DFT results

crystal & symmetry & system & functional & result \\
\hline
Mg$_{3}$Rh$_{2}$CuIn$_{3}$ & No. 189 & - & hybrid DFT (HSE06) & cell volume per atom 17.5 Å³ per atom \\
MgYAu2 & P63/mmc & - & DFT (r2SCAN) & average DOS within approximately ±0.2 eV of the Fermi level 0.615 states/eV per atom \\
Pt$_{4}$NiPd$_{3}$Si$_{4}$ & No. 121 & - & DFT (r2SCAN) & lowest zone-centre optic mode frequency (negative when imaginary) 44.72 cm-1 \\
Sc2InAlN4 & Pm & +2% uniaxial strain along [010], other dimensions held & MACE-MPA-0 (machine-learned potential) & E$_{strain}$ 3.468 meV/atom; uniaxial stress σ (positive in tension) 4.026 GPa \\
Ni4CuAgAl2 & Cmmm & - & hybrid DFT (HSE06) & longitudinal wave speed c$_{L}$ in a polycrystal 5.625 km/s; transverse sound velocity v$_{t}$ of the polycrystalline aggregate 2.839 km/s; Debye temperature from elastic constants 412.8 K \\
GaAl3PSb3 & Cm & - & hybrid DFT (HSE06) & calculated E$_{g}$ 1.12 eV \\
Fe3Co4Ge & P4/mmm & at 2 GPa & DFT (PBEsol) & cell volume per atom 11.0 Å³ per atom \\
GaAlSb2 & Pmc21 & - & DFT (r2SCAN) & calculated E$_{g}$ 0.78 eV \\
ordered Ga$_{0.75}$Al$_{0.25}$P$_{0.25}$As$_{0.75}$ & No. 38 & - & hybrid DFT (HSE06) & cell volume per atom 22.3 Å³ per atom \\
NbW$_{4}$Mo & No. 12 & at 4 GPa & PET-OMAD-S (machine-learned potential) & lowest zone-centre optic mode frequency (negative when imaginary) 147.1 cm-1 \\
SrHOBr & No. 186 & - & HSEsol+SOC & Debye temperature from elastic constants 249.6 K \\
Zn3TaVO8 & Cmc21 & - & r2SCAN+D3(BJ)-ATM & cell volume per atom 11.5 Å³ per atom \\